{"compound": "Ru(0001), with a quarter layer of O in hcp hollows (2×2)", "system": "band of the torsion of CH3 bonded to N (4 modes per cell) at the reacting site after the step Ti(NMe2)4 → Ti(NMe2)3* + NMe2*, 1.0 nm² cell", "method": "r²SCAN+rVV10", "remark": "such values missed their lab check in r2SCAN+rVV10; the product may have lower forms", "ω_harm (lowest mode of the band) [cm⁻¹]": 314, "ν̃_harm of the band's highest-wavenumber component [cm⁻¹]": 365}
{"compound": "alpha-Al2O3", "space_group": "R-3c", "system": "La on Al's site next to interstitial O, charge 0, atom: O with 1 O at 1.44 Å, 1 Al at 1.73 Å and 1 La at 2.37 Å, part of the defect", "method": "HSE06 ΔSCF on r²SCAN geometries", "remark": "such values missed their lab check", "change in oxygen 1s binding energy from its perfect-crystal value [eV]": 0.96}